With r²SCAN, we obtain for Ca3Cu2Mn2Sb4 [P-3m1] a density of states within about 0.4 eV of the Fermi level of 0.187 states/eV per atom and a largest spin moment on one atom of 4.334 μB.
Calculations on the (110) surface of chalcopyrite CuBSe2 [I-42d] (5.6 Å film) with TASK yield a computed smallest direct gap of 1.435 eV.
With GGA-PBEsol, we obtain for Ba3La6Co2Cu [P-31m] a density of states within about 0.4 eV of the Fermi level of 1.216 states/eV per atom, a shear modulus (Hill average) of 7.87 GPa, a Young's modulus (Hill average) of 20.95 GPa, a highest zone-centre vibration of the computed cell of 149.8 cm⁻¹, a Poisson's ratio (Hill average) of 0.331 and a longitudinal speed of sound in a polycrystal of 2.364 km/s.
Calculations on YAl3N4 [Pm-3m] with HSE yield a volume of 10 Å³ per atom.
With HSE, we obtain for the Ga_B defect in CuBSSe [I2_12_12_1] (substitution level 1/10) (remark: doubtful: it includes the strain energy of another functional's geometry) a substitution energy of -0.9 eV.
Calculations on the (11-20) surface of TiNbAlN [P-6m2] (7.5 Å film) with GAM yield a density of states within about 0.2 eV of the Fermi level of 0.729 states/eV per atom.
Calculations on Ru2Pt2NiAl5 [P4/mmm] with r²SCAN yield a volume of 13 Å³ per atom.
Calculations on Ti4InSnC2 [P-6m2] with r2SCAN+SOC yield a density of states within about 0.4 eV of the Fermi level of 0.404 states/eV per atom.
Calculations on the Te_P defect in SrAuP [Pmmm] (doped with 25% tellurium) with LDA yield a density of states within about 0.4 eV of the Fermi level of 0.328 states/eV per atom.
Calculations on a (010) slab of CoNi5Zn6 [Cmmm] (film thickness 11.6 Å) with r²SCAN yield a density of states within about 0.2 eV of the Fermi level of 0.455 states/eV per atom.
Calculations on the Na_Cd defect in Cd2GeAs4 [Pnma] (substitution level 1/8) with SCAN+rVV10 (remark: doubtful: it includes the strain energy of another functional's geometry) yield a substitution energy of -0.2 eV.
Calculations on Y2NiSi2 [C2/m] with PET-OMat-S (machine-learned potential) yield an energy of formation of -0.8 eV per atom.
With HSE, we obtain for a (11-20) slab of CdHg3Se2Te2 [R3m] (film thickness 4.5 Å) an electron affinity of 3.6 eV.
With r²SCAN, we obtain for the (11-20) surface of CsCrTe2 [R-3m] (8.3 Å film) a largest spin moment on one atom of 3.492 μB.
With r²SCAN, we obtain for Sr4Pd6Cu2SnSb7 [Imm2] (large pair separation) (remark: doubtful: the cells may differ in a second way, such as a distortion that only some of them made, so their differences needn't come from the stated change) an interaction energy of the pair (negative for attraction) of -0.054 eV.
Calculations on the neutral v_Cu defect (site 5 of 5) in Cu14ZnIn [P4/mmm] (calculated in a cell of 32 atoms) with r²SCAN yield a density of states within about 0.4 eV of the Fermi level of 0.289 states/eV per atom.
Calculations on the neutral v_P defect (site 1 of 6) in In3Ga2AlP6 [Pm] (24-atom cell, μi = μi(pure element)) with GGA-PBEsol yield a defect formation energy of 2.6 eV.
With PET-OMat-S (machine-learned potential), we obtain for the neutral Si_Co defect in Co4NiSi5 [P4/m] (30-atom cell, μi = μi(pure element)) a defect formation energy of 3.0 eV.
With GGA-PBEsol, we obtain for Ag2Au6Al [Immm] (remark: doubtful: the cell and its end members may not have kept one structure) an energy of mixing from Ag8Al and Au8Al in the I4/mmm structure of -36.60 meV/atom.
Calculations on the Mo_Nb defect in Nb2Ni [I4/mcm] (substitution level 1/16) with GGA-PBEsol yield a density of states within about 0.4 eV of the Fermi level of 1.053 states/eV per atom.
Calculations on a (100) slab of Sc4RuCo [I422] (film thickness 12.5 Å) with r²SCAN yield a work function of 2.6 eV.
Calculations on the neutral v_Sb defect (site 3 of 3) in La2MnRh3Sb4 [P-4m2] (calculated in a cell of 30 atoms) with rev-vdW-DF2 yield a density of states within about 0.4 eV of the Fermi level of 0.614 states/eV per atom, a spin polarisation near the Fermi level of -1.66 %, a net spin moment of the cell of 11.3 μB and a largest spin moment on one atom of 3.529 μB.
Calculations on the neutral v_K defect (site 2 of 2) in K2TlSbCl6 [R3] (calculated in a cell of 30 atoms) with BLYP (remark: doubtful: the moment doesn't fit the electron count, so bands are partly filled on this k-mesh) yield a computed widest gap near the Fermi level of 2.643 eV and a computed gap between filled and empty levels of 0.000 eV.
Calculations on a (100) slab of Pd3In2Sb [Cmcm] (film thickness 12.2 Å) with HSE yield a work function of 4.3 eV.
With GGA-PBEsol, we obtain for the neutral Nb_Au defect in Ta3Nb2Au [P4/mmm] (calculated in a cell of 24 atoms) a density of states within about 0.4 eV of the Fermi level of 0.912 states/eV per atom.
Calculations on the Mg_Zn defect (14-fold site) in Y4FeZn3 [P4/mmm] (substitution level 1/12) with HSE (remark: doubtful: the cell isn't fully relaxed) yield a substitution energy of 0.4 eV.
Calculations on the neutral v_O defect (site 7 of 7) in MgZn6O7 [Cm] (calculated in a cell of 28 atoms) with M06-2X yield a computed widest gap near the Fermi level of 4.964 eV and a computed gap between filled and empty levels of 4.964 eV.
Calculations on the (100) surface of MgCd4O5 [I-4] (3.9 Å film) with GGA-PBEsol yield a computed smallest direct gap of 0.868 eV.
Calculations on a (010) slab of WSi2C3 [Imm2] (film thickness 14.3 Å) with r²SCAN yield a mean distance to the nearest neighbour of 1.863 Å, a distance between the film's outermost nuclei of 12.95 Å and a shortest distance between two atoms of 1.759 Å.
With r²SCAN, we obtain for the Ga_Ge defect (site 4 of 5) in Ge15Si [Fmm2] (substitution level 1/30) a lattice constant a of 7.994 Å, a lattice constant b of 7.981 Å, a lattice constant c of 22.70 Å, a mean distance from the doped site to its 4 nearest neighbours of 2.438 Å and a change in volume per atom of 0.004 %.
Calculations on a (100) slab of Sb5Se5S2 [C2/m] (film thickness 19.7 Å) with BEEF-vdW yield a work function of 4.6 eV.
Calculations on a (100) slab of URh2Ge2 [P4/nmm] (film thickness 4.1 Å) with GGA-PBEsol (remark: not the ground state) yield a mean distance to the nearest neighbour of 2.527 Å, a distance between the film's outermost nuclei of 3.092 Å and a shortest distance between two atoms of 2.491 Å.